DFT results

formula & case & theory & remark & mean phonon-defect scattering rate from the mass change alone (2 THz) [ns⁻¹] & mean phonon-defect scattering rate from the mass change alone (3 THz) [ns⁻¹] & mean phonon-defect scattering rate from the mass change alone (4 THz) [ns⁻¹] & mean phonon-defect scattering rate from the mass change alone (6 THz) [ns⁻¹] & mean phonon-defect scattering rate from the mass change alone (8 THz) [ns⁻¹] & mean phonon-defect scattering rate from the mass change alone (12 THz) [ns⁻¹] \\
\hline
β-carborundum & Li at the Si position, defect conc. 1E20/cm³, zero charge, 3 unpaired e⁻ & HSE06 (partly with r2SCAN force constants) + T-matrix and Boltzmann transport & the same calculation in r2SCAN missed its lab check; leaves out scattering by the defect's spin or reorientation; the change in the bonds probably reaches beyond the atoms calculated; from a small supercell, whose images affect the defect strongly & 0.036 & 0.18 & 0.58 & 2.9 & 11 & 72 \\